{"compound": "MgZnSi2P4", "space_group": "I-4", "method": "r2SCAN meta-GGA", "C44 [GPa]": 63.01, "Hill-averaged Poisson ratio": 0.269, "vL (polycrystal) [km/s]": 7.260, "polycrystalline transverse sound velocity [km/s]": 4.080, "θD from the mean sound velocity [K]": 498.6}
{"compound": "orthorhombic Mg2YAg", "space_group": "Imm2", "method": "SevenNet-0 (machine-learned potential)", "C44 [GPa]": 19.80, "Hill-averaged Poisson ratio": 0.382, "vL (polycrystal) [km/s]": 3.790, "polycrystalline transverse sound velocity [km/s]": 1.654, "θD from the mean sound velocity [K]": 196.2}
{"compound": "rhombohedral Sc3Rh4Zn", "space_group": "R-3m", "method": "PET-OMat-S (machine-learned potential)", "C44 [GPa]": 55.69, "Hill-averaged Poisson ratio": 0.316, "vL (polycrystal) [km/s]": 5.248, "polycrystalline transverse sound velocity [km/s]": 2.720, "θD from the mean sound velocity [K]": 359.8}
{"compound": "trigonal Ti2V4W3", "space_group": "P-3m1", "method": "MACE-MPA-0 (machine-learned potential)", "C44 [GPa]": 61.45, "Hill-averaged Poisson ratio": 0.397, "vL (polycrystal) [km/s]": 4.998, "polycrystalline transverse sound velocity [km/s]": 2.068, "θD from the mean sound velocity [K]": 282.5}